{"formula": "Ru (0001), bare", "case": "reaction C12H28NSi* → CH2* + C11H26NSi* at a full inhibitor layer of (dimethylamino)dimethyl(octyl)silane (bound by SiMe2(nOct)(NMe2) → SiC12H28N* + ½ H2; 1.9 per nm²), 1.57 nm² periodic slab model", "xc": "transition-state theory on r2SCAN+rVV10", "remark": "this method missed its lab check on layers' densities and losses; faster ways of decomposing weren't searched; some of the layer's molecules broke further as it was packed; the product can fall back, so it assumes a further step that takes 1 s; the products may lie far above their lowest places; the reference surface relaxed to a lower form; with estimated vibrations", "log10 of the net rate per site in s⁻¹ at 150 °C, ignoring competing reactions": 0.4, "log10 of the net rate per site in s⁻¹ at 250 °C, ignoring competing reactions": 0.3, "log10 of the net rate per site in s⁻¹ at 350 °C, ignoring competing reactions": 0.2, "log10 of the net rate per site in s⁻¹ at 450 °C, ignoring competing reactions": 0.1}
{"formula": "disordered RuO2 on Ru(0001) with an OH density of 3.8 nm⁻² (ruthenium native-oxide model)", "case": "reaction Ru(EtCp)2 → C14H17Ru* + H* (by C-H scission; Ru(EtCp)2 = bis(ethylcyclopentadienyl)ruthenium) at a full inhibitor layer of acetic acid (bound by AcOH + OH* → C2H3O2* + H2O; 3.8 per nm²), less one molecule per cell,, surface cell area 1.57 nm², p = 10 Pa", "xc": "transition-state theory on rev-vdW-DF2//r2SCAN+rVV10", "remark": "not checked against measurements; from a constrained structure, not a true saddle; its electronic state is in doubt; one patch of a glass that a learned potential made; the product can fall back, so it assumes a further step that takes 1 s; the reference layer relaxed to a lower form; with estimated vibrations", "log10 of the net rate per site in s⁻¹ at 150 °C, ignoring competing reactions": -17.5, "log10 of the net rate per site in s⁻¹ at 250 °C, ignoring competing reactions": -17.0, "log10 of the net rate per site in s⁻¹ at 350 °C, ignoring competing reactions": -16.6}
{"formula": "wurtzite CoO(0001) with 5.7 bridging OH per nm² (a model of cobalt's native oxide)", "case": "reaction Ru(tmm)(CO)3 → Ru(tmm)(CO)2* + CO (Ru(tmm)(CO)3 = tricarbonyl(trimethylenemethane)ruthenium) at a full inhibitor layer of aniline (bound by aniline + OH* → C6H6N* + H2O; 3.6 per nm²), 1.40 nm² cell, gas at 10 Pa", "xc": "transition-state theory on HSE06-D3(BJ)//r2SCAN+rVV10", "remark": "not checked against measurements; from a constrained structure, not a true saddle; with estimated vibrations", "log10 of the net rate per site in s⁻¹ at 150 °C, ignoring competing reactions": -24.1, "log10 of the net rate per site in s⁻¹ at 250 °C, ignoring competing reactions": -19.6, "log10 of the net rate per site in s⁻¹ at 350 °C, ignoring competing reactions": -16.6}
{"formula": "amorphous HfO2 with 6.7×10¹⁴ OH/cm²", "case": "reaction ZnEt2 → ZnEt* + Et* (ZnEt2 = diethylzinc), surface cell area 1.19 nm², p = 10 Pa", "xc": "transition-state theory on HSE06-D3(BJ)//r2SCAN+rVV10", "remark": "r2SCAN+rVV10 missed its lab check on sticking probabilities; one patch of a glass that a learned potential made; the product can fall back, so it assumes a further step that takes 1 s; with estimated vibrations", "log10 of the net rate per site in s⁻¹ at 150 °C, ignoring competing reactions": -4.9, "log10 of the net rate per site in s⁻¹ at 250 °C, ignoring competing reactions": -6.5, "log10 of the net rate per site in s⁻¹ at 350 °C, ignoring competing reactions": -7.7, "log10 of the net rate per site in s⁻¹ at 450 °C, ignoring competing reactions": -8.6}
{"formula": "amorphous SiO2 with 4.1 OH per nm²", "case": "reaction O-H* + Ru(EtCp)2 → O-Ru(EtCp)* + EtCpH (Ru(EtCp)2 = bis(ethylcyclopentadienyl)ruthenium) at a full inhibitor layer of benzoic acid (bound by PhCOOH + OH* → C7H5O2* + H2O; 3.4 per nm²), less one molecule per cell,, 1.45 nm² cell, gas at 10 Pa", "xc": "transition-state theory on optB88-vdW//r2SCAN+rVV10", "remark": "not checked against measurements; one patch of a glass that a learned potential made; the slab has a lower form; with estimated vibrations", "log10 of the net rate per site in s⁻¹ at 150 °C, ignoring competing reactions": -33.4, "log10 of the net rate per site in s⁻¹ at 250 °C, ignoring competing reactions": -25.1, "log10 of the net rate per site in s⁻¹ at 350 °C, ignoring competing reactions": -21.2}
{"formula": "Cu (111), bare", "case": "reaction Rh(acac)3 → Rh(acac)2* + acac* (Rh(acac)3 = tris(acetylacetonato)rhodium), surface cell area 1.48 nm², p = 10 Pa", "xc": "transition-state theory on optB88-vdW//r2SCAN+rVV10", "remark": "r2SCAN+rVV10 missed its lab check on sticking probabilities; a lower, reacted state exists; with estimated vibrations", "log10 of the net rate per site in s⁻¹ at 150 °C, ignoring competing reactions": -5.0, "log10 of the net rate per site in s⁻¹ at 250 °C, ignoring competing reactions": -4.6, "log10 of the net rate per site in s⁻¹ at 350 °C, ignoring competing reactions": -4.4, "log10 of the net rate per site in s⁻¹ at 450 °C, ignoring competing reactions": -4.1}
{"formula": "bare Mo(110)", "case": "reaction Ru(tmm)(CO)3 → Ru(tmm)(CO)2* + CO* (Ru(tmm)(CO)3 = tricarbonyl(trimethylenemethane)ruthenium) at a full inhibitor layer of bis(dimethylamino)dimethylsilane (bound by SiMe2(NMe2)2 → SiC6H17N2* + ½ H2; 2.0 per nm²), 1.54 nm² cell, gas at 10 Pa", "xc": "transition-state theory on r2SCAN+rVV10", "remark": "not checked against measurements; from a constrained structure, not a true saddle; the inhibitors move aside, over an unknown barrier; the rate leaves out the wait in a deeper state, so may be far too fast; the top may be a constrained point on the way into the layer; with estimated vibrations", "log10 of the net rate per site in s⁻¹ at 150 °C, ignoring competing reactions": 1.0, "log10 of the net rate per site in s⁻¹ at 250 °C, ignoring competing reactions": 0.4, "log10 of the net rate per site in s⁻¹ at 350 °C, ignoring competing reactions": -0.1}
{"formula": "amorphous Al2O3 with 7.2×10¹⁴ OH/cm²", "case": "reaction O-[C3H9Si]* + AlMe2(OiPr) → O-AlMe(OiPr)* + [C3H9Si]Me (AlMe2(OiPr) = isopropoxodimethylaluminium) at a full inhibitor layer of (dimethylamino)trimethylsilane (bound by SiMe3(NMe2) + H* → SiC3H9* + C2H7N; 2.7 per nm²), surface cell area 1.11 nm², p = 10 Pa", "xc": "transition-state theory on r2SCAN+rVV10", "remark": "not checked against measurements; one patch of a glass that a learned potential made; the slab has a lower form; with estimated vibrations", "log10 of the net rate per site in s⁻¹ at 150 °C, ignoring competing reactions": -6.9, "log10 of the net rate per site in s⁻¹ at 250 °C, ignoring competing reactions": -6.5, "log10 of the net rate per site in s⁻¹ at 350 °C, ignoring competing reactions": -6.2}
{"formula": "W (110), bare", "case": "reaction [C4H9S]* + Ta(NtBu)(NMe2)3 → NMe2* + [C4H9S]Ta(NtBu)(NMe2)2 (Ta(NtBu)(NMe2)3 = (tert-butylimido)tris(dimethylamido)tantalum) at a full inhibitor layer of butanethiol (bound by BuSH → C4H9S* + ½ H2; 6.1 per nm²), less one molecule per cell,, surface cell area 1.48 nm², p = 10 Pa", "xc": "transition-state theory on rev-vdW-DF2//r2SCAN+rVV10", "remark": "not checked against measurements; from a constrained structure, not a true saddle; the final products' energy is unknown; the reference layer relaxed to a lower form; with estimated vibrations", "log10 of the net rate per site in s⁻¹ at 150 °C, ignoring competing reactions": -73.8, "log10 of the net rate per site in s⁻¹ at 250 °C, ignoring competing reactions": -61.0, "log10 of the net rate per site in s⁻¹ at 350 °C, ignoring competing reactions": -52.3}
{"formula": "amorphous TiO2 with 4.1 OH per nm², carrying the product of O-H* + Ru(acac)3 → O-Ru(acac)2* + Hacac", "case": "reaction Ru(acac)2* + H2 → RuH(acac)* + Hacac, surface cell area 1.46 nm², p = 10 Pa", "xc": "transition-state theory on HSE06-D3(BJ)//r2SCAN+rVV10", "remark": "not checked against measurements; one patch of a glass that a learned potential made; the precursor's own reaction is doubtful; the saddle covers only part of the step", "log10 of the net rate per site in s⁻¹ at 150 °C, ignoring competing reactions": -13.1, "log10 of the net rate per site in s⁻¹ at 250 °C, ignoring competing reactions": -9.9, "log10 of the net rate per site in s⁻¹ at 350 °C, ignoring competing reactions": -7.8, "log10 of the net rate per site in s⁻¹ at 450 °C, ignoring competing reactions": -6.2}
{"formula": "bare cubic TaN(100), distorted", "case": "reaction [C2H3O2]* + Ta(NMe2)5 → NMe2* + [C2H3O2]Ta(NMe2)4* (Ta(NMe2)5 = pentakis(dimethylamido)tantalum) at a full inhibitor layer of acetic acid (bound by AcOH → C2H3O2* + ½ H2; 5.2 per nm²), less one molecule per cell,, 1.54 nm² cell, gas at 10 Pa", "xc": "transition-state theory on rev-vdW-DF2//r2SCAN+rVV10", "remark": "not checked against measurements; from a constrained structure, not a true saddle; its electronic state is in doubt; other bonds change too; the ideal slab's distortion is peculiar to this cell; with estimated vibrations", "log10 of the net rate per site in s⁻¹ at 150 °C, ignoring competing reactions": -33.6, "log10 of the net rate per site in s⁻¹ at 250 °C, ignoring competing reactions": -28.3, "log10 of the net rate per site in s⁻¹ at 350 °C, ignoring competing reactions": -24.6}
{"formula": "Si0.5Ge0.5(100)-(2×1), with one H on each dimer atom", "case": "reaction Ge-H* + MoO2Cl2 → Ge-MoO2Cl* + HCl, 1.22 nm² cell, gas at 10 Pa", "xc": "transition-state theory on HSE06-D3(BJ)//r2SCAN+rVV10", "remark": "r2SCAN+rVV10 missed its lab check on sticking probabilities; one random arrangement of the alloy; with estimated vibrations", "log10 of the net rate per site in s⁻¹ at 150 °C, ignoring competing reactions": -5.2, "log10 of the net rate per site in s⁻¹ at 250 °C, ignoring competing reactions": -4.1, "log10 of the net rate per site in s⁻¹ at 350 °C, ignoring competing reactions": -3.4, "log10 of the net rate per site in s⁻¹ at 450 °C, ignoring competing reactions": -2.9}
{"formula": "clean TiN(100)", "case": "reaction CH3S* + H2 → MeSH + H* at a full inhibitor layer of methanethiol (bound by MeSH → CH3S* + ½ H2; 6.2 per nm²), surface cell area 1.78 nm², p = 10 Pa", "xc": "transition-state theory on r2SCAN+rVV10", "remark": "this method missed its lab check on layers' densities and losses; the loss may only thin the layer", "log10 of the net rate per site in s⁻¹ at 150 °C, ignoring competing reactions": -10.5, "log10 of the net rate per site in s⁻¹ at 250 °C, ignoring competing reactions": -7.2, "log10 of the net rate per site in s⁻¹ at 350 °C, ignoring competing reactions": -4.9, "log10 of the net rate per site in s⁻¹ at 450 °C, ignoring competing reactions": -3.5}
{"formula": "Ge(100)-2×1:H, with a single H on every dimer atom", "case": "reaction Ge-H* + Si2H6 → Ge-SiH3* + SiH4, surface cell area 1.28 nm², p = 10 Pa", "xc": "transition-state theory on ωB97M-V//r2SCAN+rVV10", "remark": "r2SCAN+rVV10 missed its lab check on sticking probabilities; other bonds change too; with estimated vibrations", "log10 of the net rate per site in s⁻¹ at 150 °C, ignoring competing reactions": -23.0, "log10 of the net rate per site in s⁻¹ at 250 °C, ignoring competing reactions": -18.2, "log10 of the net rate per site in s⁻¹ at 350 °C, ignoring competing reactions": -15.0, "log10 of the net rate per site in s⁻¹ at 450 °C, ignoring competing reactions": -12.6}
{"formula": "amorphous Si3N4 with 4.3 NH2 and 4.3 NH per nm²", "case": "reaction [C8H17O3P]H* + HfCl4 → [C8H17O3P]HfCl3* + HCl at a full inhibitor layer of octylphosphonic acid (bound by OctPO3H2 + NH2* → PC8H18O3* + NH3; 4.3 per nm²), less one molecule per cell,, 1.16 nm² cell, gas at 10 Pa", "xc": "transition-state theory on HSE06-D3(BJ)//r2SCAN+rVV10", "remark": "not checked against measurements; a chelated product may be lower; from a constrained structure, not a true saddle; its edge-sharing tetrahedra may be unusually reactive; one patch of a glass that a learned potential made; the reference layer relaxed to a lower form; the separated products may be too high; the slab has a lower form; the top may be a constrained point on the way into the layer; with estimated vibrations", "log10 of the net rate per site in s⁻¹ at 150 °C, ignoring competing reactions": 1.5, "log10 of the net rate per site in s⁻¹ at 250 °C, ignoring competing reactions": 1.1, "log10 of the net rate per site in s⁻¹ at 350 °C, ignoring competing reactions": 0.9}
{"formula": "Rh (111), bare", "case": "reaction MoO2Cl2 → MoO2Cl* + Cl* at a full inhibitor layer of aniline (bound by aniline → C6H6N* + ½ H2; 3.0 per nm²), surface cell area 0.99 nm², p = 10 Pa", "xc": "transition-state theory on rev-vdW-DF2//r2SCAN+rVV10", "remark": "not checked against measurements; its electronic state is in doubt; r2SCAN+rVV10's magnetism here may be an artefact; the product can fall back, so it assumes a further step that takes 1 s; with estimated vibrations", "log10 of the net rate per site in s⁻¹ at 250 °C, ignoring competing reactions": -6.0, "log10 of the net rate per site in s⁻¹ at 400 °C, ignoring competing reactions": -7.6, "log10 of the net rate per site in s⁻¹ at 550 °C, ignoring competing reactions": -8.6}
{"formula": "AlN(0001), with NH2 on three in four of the top Al atoms and NH3 on the rest, carrying the product of Mo(cht)(CO)3 → Mo(cht)(CO)2* + CO", "case": "reaction Mo(cht)(CO)2* + H2 → MoH(CO)2(cht·H)* (and then MoC9H10O2 leaves to the gas), surface cell area 1.00 nm², p = 10 Pa", "xc": "transition-state theory on optB88-vdW//r2SCAN+rVV10", "remark": "not checked against measurements; an upper limit; the polar slab has an unscreened field", "log10 of the net rate per site in s⁻¹ at 150 °C, ignoring competing reactions": -13.3, "log10 of the net rate per site in s⁻¹ at 250 °C, ignoring competing reactions": -10.1, "log10 of the net rate per site in s⁻¹ at 350 °C, ignoring competing reactions": -7.9, "log10 of the net rate per site in s⁻¹ at 450 °C, ignoring competing reactions": -6.3}